H_i near the interfaces of HfO2 with a SiO2 interlayer on Si(001), 4.8 Å on the HfO2 side of interface 2, the first interface of SiO2 with HfO2, bonds to 1 O (q = +1), to 3 Hf (q = -1) by TASK (remark: one site in one model; shallow levels aren't counted) -> stable charge q for EV ≤ EF ≤ EC of Si -1 e
near-interface N dangling bond back-bonded to two Si for Si3N4 on Si(001), 3.3 Å into the a-Si3N4 from interface 2 by TASK (remark: one site in one model; shallow levels aren't counted) -> stable charge q for EV ≤ EF ≤ EC of Si -1 e
P on Si's site near the interface of SiO2 on Si(001) (model 3), layer: amorphous SiO2, distance from interface 2: 1.5 Å, bonded atoms: 4 O by DFT-HSE06 (remark: one site in one model; shallow levels aren't counted) -> stable charge q for EV ≤ EF ≤ EC of Si 1 e